DFT results

Formula, Space group, System, Functional, Density of states within about 0.2 eV of the Fermi level [states/eV per atom]
orthorhombic TiIrCu, #63, under 2.5 GPa pressure, HSE06 hybrid DFT, 0.187
tetragonal CaGa6, #123, same cell size and shape as SrGa6, HSE06 hybrid DFT, 0.276